GGA-PBEsol predicts that a (100)-oriented surface of Li<sub>2</sub>VAlO<sub>4</sub> (Pmmn) (4.0 Å thick film) has an IP of 2.68 eV.

MEAM (force field) predicts that MnFe<sub>3</sub> (Cmmm) (remark: without LO-TO splitting) has a highest-frequency Γ mode without LO–TO splitting of 272 cm⁻¹.